Simulation summary

r2SCAN gives RbIF2 in P63/mmc a V/N of 28.8 A^3/atom.